First-principles data

At the r2SCAN meta-GGA level, an O atom (bonded to 4 In at 2.13 to 2.31 Å) in amorphous In-Ga-Zn oxide (In:Ga:Zn = 3:1:1) (defect-free, quenched sample 8) (remark: such values missed their lab check; a learned potential made the glass) shows a ¹⁷O QCC (C_Q) of -3.00 MHz and an EFG asymmetry parameter η of 0.78.

According to rev-vdW-DF2, monolayer ZrSSe on monolayer HfSe2, S-Zr-Se from the bottom, in AbC AbC stacking (sites lettered from the bottom, anions in capitals, strained to a common lattice) (remark: not checked against measurements; sensitive to the choice of valence shells) has a van der Waals gap (distance between facing atomic planes) of 2.966 Å.

According to LAK on r2SCAN geometries, an O atom (bonded to 1 In, 1 Ga and 1 Zn; 3.84 Å from the defect) at an O vacancy (charge 0; the missing O was bonded to 1 Ga and 3 Zn; nearest metals Zn at 1.4 Å, Ga at 1.6 Å, Zn at 2.4 Å, Zn at 2.6 Å and Zn at 3.3 Å) in amorphous InGaZnO_x (In/Ga/Zn molar ratio 1/3/6) (remark: such values missed their lab check; a learned potential made the glass; includes a lasting rearrangement of the glass) has a ¹⁷O QCC (C_Q) of 3.39 MHz.

According to r2SCAN+rVV10, SiH(NMe2)3 adsorbed on GaN(0001), with OH on three in four of the top Ga atoms and H2O on the rest (coverage 0.95 per nm², intact) (remark: the slab has an unscreened polarization field; the surface is metastable, as it has a lower form) has an E_def(surface) of 0.04 eV, an adsorbate preparation energy of 0.04 eV, an interaction energy of adsorbate and substrate frozen in their adsorbed geometries of -0.75 eV and a nonlocal correlation contribution to the adsorption energy (dispersion) of -0.48 eV.

At the rev-vdW-DF2 level, the band of the Si-N stretch of NH2 bonded to Si (the higher in wavenumber of 2 such; 2 modes per cell) at the reacting site after the step N-H* + Hf(NMe2)4 → N-Hf(NMe2)3* + HNMe2 on β-Si3N4(0001) with NH2 and NH coverages of 6.0 and 6.0 nm⁻² (1.5 nm² cell) (remark: such values missed their lab check in r2SCAN+rVV10; the product may have lower forms) shows an intensity-weighted average harmonic wavenumber of 838 1/cm.

According to LAK on r2SCAN geometries, Zn2SnO4 (P4122) with Sb/(Sb+Zn) = 3.12% (7.7×10²⁰ cm⁻³) (periodic array of neutral dopants, site beside 4 O, at the undoped r2SCAN lattice, site symmetry 2, no spin-orbit coupling) (remark: not checked against measurements) has an average energy of the Sb p-derived conduction-band level, referenced to the valence band maximum of 4.93 eV, a bottom of the Sb p level in the conduction band (above the valence band edge) of 4.45 eV, an upper edge of the Sb p states within the conduction band, referred to the VBM of 5.30 eV, a fractional occupation of the Sb p level in the CB of 0.0 % and a share on Sb of the Sb p level in the conduction band of 32 %.

At the r2SCAN+rVV10 level, W/Cu(2 ML)/Ru(0001) (single adatom, pseudomorphic film) (remark: the adatom is metastable, as it's lower once it enters or rearranges the surface; it's partly embedded in the top layer; functionals disagree on its spin; the added element's arrangement is assumed) shows an energy change on swapping places with a surface atom of -1.466 eV.

According to HSE06 on r2SCAN+rVV10 geometries, a bilayer of ZrSSe (S-Zr-Se from the bottom) on SnS2 in AbC AcB stacking (sites lettered from the bottom, anions in capitals, strained to a common lattice) (remark: not checked against measurements) has a vacuum-aligned VBM at Γ (upper-side vacuum) of -6.375 eV, a VBM weight on layer 1 from the bottom of 0.00 %, a VBM weight on layer 2 from the bottom of 100 %, an E_CBM(M) − E_vac (top side) of -5.178 eV, a layer-projected weight of the conduction band minimum (CBM) on layer 1 from the bottom of 38 % and a layer-projected weight of the conduction band minimum (CBM) on layer 2 from the bottom of 62 %.

At the r2SCAN with HSE06 band edges level, Si at an interstitial site in CuAu-ordered GaAlAs2 [P-4m2, tetragonal] (an ordered alloy) (remark: a lower state may be missing; a charge may not be stable) shows a q_min (lowest stable charge state) of -2 e.

According to RPBE on r2SCAN geometries, Pt diffusing by the vacancy mechanism in nickel monosilicide (NiSi) [Pnma, orthorhombic] (starting from Pt on Si's site and a vacancy of Si, whose lowest pair has Pt moved to Ni's site, axes b < a < c) (remark: the same calculation in r2SCAN missed its lab check; may not be converged with the cell's size) has a diffusion activation energy at constant vacancy concentration of 1.05 eV.

According to DD-RSH-CAM, an I atom occupying an As lattice site in Al8SbAs7 [F-43m, cubic] (an ordered alloy, on the 4b site with 4 Al neighbours at a mean 2.48 Å) (remark: a less sure level; may be too deep; a charge may not be stable) has a (+/2+) double donor level above the valence band of 1.35 eV, a (+/2+) double donor level below the conduction band of 0.43 eV, a (0/+) donor level above the valence band of 1.52 eV and a (0/+) donor level below the conduction band of 0.26 eV.

According to LAK on r2SCAN geometries, an O atom (bonded to 1 In and 2 Ga; 3.93 Å from the defect) at interstitial H (charge -1; as H on metal; nearest metals Ga at 1.6 Å, Ga at 2.3 Å, Ga at 2.5 Å, Ga at 2.7 Å and Ga at 3.0 Å) in amorphous InGaZnO_x (In/Ga/Zn molar ratio 2/3/1) (remark: such values missed their lab check; a learned potential made the glass; usually not the lowest form at this charge) has a ¹⁷O QCC (C_Q) of 4.49 MHz.